Computed values

Task: estimate the transition-state theory on HSE06-D3(BJ)//r2SCAN+rVV10 result for H2 adsorbed on a full inhibitor layer of (diethylamino)trimethylsilane (bound by SiMe3(NEt2) + H* → SiC3H9* + C4H11N; 2.7 per nm²) on amorphous Al2O3 with 7.2 OH per nm² (1.11 nm² cell, gas at 10 Pa) (remark: r2SCAN+rVV10 missed its lab check on layers' densities and losses; one patch of a glass that a learned potential made; the slab has a lower form).
Answer: log10 of the fractional coverage of physisorbed or chemisorbed intact molecules in equilibrium with the gas at 250 °C, not counting reactions -7.8

Q: What does transition-state theory on HSE06-D3(BJ)//r2SCAN+rVV10 give for trichloro(propyl)silane adsorbed on a-SiO$_{2}$ (4.1 OH/nm²) (1.45 nm² periodic slab, gas held at 10 Pa) (remark: not checked against measurements; one patch of a glass that a learned potential made; the slab has a lower form)?
A: The log10 of the fractional coverage of physisorbed or chemisorbed intact molecules in equilibrium with the gas at 250 °C, not counting reactions is -5.0.

Task: estimate the transition-state theory on r2SCAN+rVV10 result for tricarbonyl(trimethylenemethane)ruthenium adsorbed on amorphous Si$_{3}$N$_{4}$, surface groups: 4.3 NH$_{2}$/nm² + 4.3 NH/nm² (1.16 nm² periodic slab, gas held at 10 Pa) (remark: not checked against measurements; one patch of a glass that a learned potential made; the slab has a lower form).
Answer: log10 of the fractional coverage of physisorbed or chemisorbed intact molecules in equilibrium with the gas at 250 °C, not counting reactions -7.4

Q: What does transition-state theory on optB88-vdW//r2SCAN+rVV10 give for methoxytrimethylsilane adsorbed on bare W(110) (1.13 nm² cell, gas at 10 Pa) (remark: not checked against measurements)?
A: The log10 of the fractional coverage of physisorbed or chemisorbed intact molecules in equilibrium with the gas at 250 °C, not counting reactions is -6.0.

Q: What does transition-state theory on r2SCAN+rVV10 give for HfCl4 adsorbed on Mo(110)-(2×1)-O (0.5 ML, threefold hollow sites) (1.12 nm² periodic slab, gas held at 10 Pa) (remark: not checked against measurements)?
A: The log10 of the fractional coverage of physisorbed or chemisorbed intact molecules in equilibrium with the gas at 250 °C, not counting reactions is 0.0.

Task: estimate the transition-state theory on rev-vdW-DF2//r2SCAN+rVV10 result for (1-ethyl-1,4-cyclohexadiene)(ethylbenzene)ruthenium adsorbed on bare Ru(0001) (1.01 nm² cell, gas at 10 Pa) (remark: this method missed its lab check on desorption; crowded by its periodic images; the adsorbed molecule has a nearly broken bond).
Answer: log10 of the fractional coverage of physisorbed or chemisorbed intact molecules in equilibrium with the gas at 250 °C, not counting reactions 0.0

Task: estimate the transition-state theory on rev-vdW-DF2//r2SCAN+rVV10 result for (dimethylamino)trimethylsilane adsorbed on bare amorphous HfO$_{2}$ substrate (1.19 nm² periodic slab, gas held at 10 Pa) (remark: this method missed its lab check on desorption; one patch of a glass that a learned potential made).
Answer: log10 of the fractional coverage of physisorbed or chemisorbed intact molecules in equilibrium with the gas at 250 °C, not counting reactions -1.2

Task: estimate the transition-state theory on r2SCAN+rVV10 result for (cyclopentadienyl)tris(dimethylamido)hafnium adsorbed on a full inhibitor layer of acetylacetone (enol) (bound by Hacac → C5H7O2* + ½ H2; 2.7 per nm²), less one molecule per cell, on bare Cu(111) (1.48 nm² cell, gas at 10 Pa) (remark: not checked against measurements; with estimated vibrations).
Answer: log10 of the fractional coverage of physisorbed or chemisorbed intact molecules in equilibrium with the gas at 250 °C, not counting reactions -5.2